Simulation summary

Formula & Space group & Case & Theory & Remark & Result \\
\hline
monoclinic HfO2 & P21/c & interstitial F next to interstitial H, net spin 1 μB at charge +1 and 0 μB at charge 0 & DD-r2SCAN & from an extrapolated curve; such barriers missed their lab check, and real ones can be far lower & nonradiative electron capture barrier in the Marcus approximation, charge state +1 before capture 1.91 eV \\
diamond cubic Si & Fd-3m & Te on Si's site next to a vacancy of Si, net spin 2 μB at charge 0 and 1 μB at charge -1 & DD-r2SCAN & the spin is unsure; such barriers missed their lab check, and real ones can be far lower & nonradiative electron capture barrier in the Marcus approximation, charge state 0 before capture 0.00 eV; Marcus hole-capture barrier, q = -1 0.86 eV \\
monoclinic zirconium(IV) oxide & - & interstitial F atom (F$_{i}$), total magnetic moment 1 μB for q = 0 and 0 μB for q = -1, metastable configuration at q = 0 & HISS & the host also self-traps holes; such barriers missed their lab check, and real ones can be far lower & Marcus hole-capture barrier, q = -1 0.00 eV \\
β-trisilicon tetranitride & #176 & interstitial C atom (C$_{i}$), total magnetic moment 1 μB for q = +1 and 2 μB for q = 0, metastable configuration at q = +1 & DD-r2SCAN & the carrier changes its orbital on the way; one vibration describes it poorly; from an extrapolated curve; such barriers missed their lab check, and real ones can be far lower & nonradiative electron capture barrier in the Marcus approximation, charge state +1 before capture 1.02 eV; classical barrier for hole capture at charge state 0 (configuration-coordinate diagram) 0.05 eV; Marcus hole-capture barrier, q = 0 0.08 eV \\
wurtzite GaN & P63mc & vacancy of Ga next to a vacancy of N, net spin 2 μB at charge +2 and 1 μB at charge +1 & DD-r2SCAN & such barriers missed their lab check, and real ones can be far lower & nonradiative electron capture barrier in the Marcus approximation, charge state +2 before capture 1.66 eV; classical barrier for hole capture at charge state +1 (configuration-coordinate diagram) 0.31 eV; Marcus hole-capture barrier, q = +1 0.10 eV \\
zinc-blende SiGe & F-43m & B on Ge's site next to a vacancy of Si, an ordered alloy, net spin 0 μB at charge +1 and 1 μB at charge 0 & DD-r2SCAN & the carrier changes its orbital on the way; such barriers missed their lab check, and real ones can be far lower & nonradiative electron capture barrier in the Marcus approximation, charge state +1 before capture 2.03 eV; classical barrier for hole capture at charge state 0 (configuration-coordinate diagram) 0.00 eV; Marcus hole-capture barrier, q = 0 0.00 eV \\
alpha-aluminum(III) oxide & - & P incorporated on the Al sublattice (P$_{Al}$), spin state with total moment 0 μB for defect charge 0 and 1 μB for defect charge -1 & DD-r2SCAN & other motions may carry the capture; from an extrapolated curve; such barriers missed their lab check, and real ones can be far lower & Marcus hole-capture barrier, q = -1 1.00 eV \\
α-quartz SiO2 & P3221 & Pb on Si's site, net spin 1 μB at charge -1 and 0 μB at charge -2 & DFT (r2SCAN) & other motions may carry the capture; one vibration describes it poorly; such barriers missed their lab check, and real ones can be far lower & nonradiative electron capture barrier in the Marcus approximation, charge state -1 before capture 0.09 eV \\
4H-carborundum & - & Pd incorporated on the Si sublattice (Pd$_{Si}$), h configuration on the Si sublattice, M(q = +1) = 1 μ_B, M(q = 0) = 2 μ_B & hybrid DFT (HSE06) & such barriers missed their lab check, and real ones can be far lower & Marcus hole-capture barrier, q = 0 0.39 eV \\